Computed values

1. tetragonal FeNi6Al (P4/mmm, tetragonal): r2SCAN shear modulus of elasticity 106 GPa, Young modulus 272 GPa
2. RhIr2 (Immm): r2SCAN shear modulus of elasticity 215 GPa, Young modulus 535 GPa